Calculated properties

OsMnCa2O6 (P2_1/c) | r2SCAN | crystal density: 6.26 g/cm^3 | formation energy ΔEcp relative to the most competing phases: 20 meV/atom | crystal binding energy relative to isolated atoms: 5.58 eV atom⁻¹ | electronic density of states at the Fermi level N(EF): 0.11 per eV per atom
RbZnP (P63/mmc) | LAK | crystal density: 3.77 g/cm^3 | formation energy ΔEcp relative to the most competing phases: -106 meV/atom
Fe3Ni6Se4S4 (R3m) | PBE | crystal density: 6.15 g/cm^3 | formation energy ΔEcp relative to the most competing phases: 14 meV/atom | crystal binding energy relative to isolated atoms: 4.25 eV atom⁻¹ | electronic density of states at the Fermi level N(EF): 0.44 per eV per atom
TaSbO3 (F-43m) | r²SCAN+D4 | crystal density: 7.81 g/cm^3 | formation energy ΔEcp relative to the most competing phases: 222 meV/atom
UZnBa2O6 (Fm-3m) | r2SCAN | crystal density: 7.56 g/cm^3 | formation energy ΔEcp relative to the most competing phases: 5 meV/atom | crystal binding energy relative to isolated atoms: 5.83 eV atom⁻¹
GaInSc2 (Cmcm) | r2SCAN | crystal density: 5.38 g/cm^3 | crystal binding energy relative to isolated atoms: 3.85 eV atom⁻¹ | electronic density of states at the Fermi level N(EF): 0.699 per eV per atom
BeMn4V2B2 (I4/mcm) | r2SCAN | crystal density: 6.34 g/cm^3 | formation energy ΔEcp relative to the most competing phases: 150 meV/atom | crystal binding energy relative to isolated atoms: 4.57 eV atom⁻¹ | electronic density of states at the Fermi level N(EF): 0.43 per eV per atom
Fe2BiRbO5 (P2/c) | r²SCAN+U | crystal density: 5.86 g/cm^3 | formation energy ΔEcp relative to the most competing phases: -25 meV/atom